Calculated properties

amorphous InGaZnO4, Zn atom (bonded to 4 O; 3.32 Å from the defect) at an O vacancy holding one H (charge -1; as H on metal; the missing O was bonded to 1 In, 1 Ga and 1 Zn; nearest metals Ga at 1.4 Å, In at 1.7 Å, Zn at 2.2 Å, Zn at 3.3 Å and In at 3.5 Å) by LAK on r²SCAN geometries (remark: such values missed their lab check; a learned potential made the glass; metals trap two of the electrons, and in HSE06 such forms are almost never as stable as charge +1; the sign means little, as η is near 1) => ⁶⁷Zn quadrupolar coupling constant C_Q -16.0 MHz
methylated amorphous SiO2 (a model of SiOCH), with 2.8 Si-CH3 and 1.4 OH per nm², pyridine adsorbed, 1.45 nm² cell, gas at 10 Pa by transition-state theory on optB88-vdW//r²SCAN+rVV10 (remark: not checked against measurements; one patch of a glass that a learned potential made; the slab may have a lower form) => base-10 logarithm of the equilibrium fractional coverage of the intact adsorbate at 250 °C, without reactions -3.7